Calculated properties

* BaFe2HfO6 in R3: DFT (PBEsol) (remark: doubtful) mean electron mass 6.22 m_e
* orthorhombic barium titanium oxide BaTiO3 in No. 20, +0.8% biaxial strain in the (001) plane: DFT (PBE) mean electron mass 0.71 m_e; vs experiment: unstrained BaTiO3 (phase not stated): electron mass = 10 m_e (smallest effective mass, slightly oxygen-deficient)
* orthorhombic Ba4HfZrTi2O12 in No. 38, +1% biaxial strain in the (100) plane: DFT (PBE) mean electron mass 0.80 m_e
* demicheleite-(Br) (BiSBr) in No. 62, -3% biaxial strain in the (100) plane: PBE+D3 mean electron mass 0.30 m_e
* monoclinic indium aluminum oxide InAlO3 in No. 9: DFT (PBE) mean electron mass 0.39 m_e
* orthorhombic lithium bismuth iodide LiBiI4 in No. 74, +1% biaxial strain in the (001) plane: DFT (r2SCAN) mean electron mass 0.40 m_e
* GeSiO4 in P21/c, +1.5% uniaxial strain along [001]: PBE+D3 mean electron mass 0.35 m_e
* orthorhombic hafnium zirconium titanium oxide HfZrTi2O8 in No. 35, -0.5% uniaxial strain along [100]: AM05 (remark: doubtful: the result may have an error that comes from the set-up or the analysis) mean electron mass 1.89 m_e
* trigonal silver copper chloride AgCuCl2 in No. 156, +3.6% biaxial strain in the (0001) plane, other dimensions held: DFT (PBE) (remark: doubtful: the gap is so narrow that the bands may be inverted) mean electron mass 0.21 m_e
* Ba2SrTi3O9 in Amm2: DFT (r2SCAN) mean electron mass 0.82 m_e
* tetragonal sodium lanthanum zirconium oxide NaLaZr2O6 in No. 123, at 4 GPa: DFT (r2SCAN) mean electron mass 0.62 m_e
* rhombohedral cesium silver fluoride CsAgF2 in No. 166: mBJ mean electron mass 0.57 m_e